## Ca2LiICl3F [P-1, #2]
r²SCAN+rVV10 results
formation enthalpy: -2.65 eV per atom

## BeAl2SiO6 [P21/c]
r²SCAN+rVV10 results
formation enthalpy: -3.18 eV per atom

## AsTe2 [C2/m, #12]
r²SCAN+D4 results
formation enthalpy: 0.06 eV per atom

## hafnium lead carbide Hf3Pb2C2 [P-3m1, #164]
DFT (r2SCAN) results
formation enthalpy: -0.69 eV per atom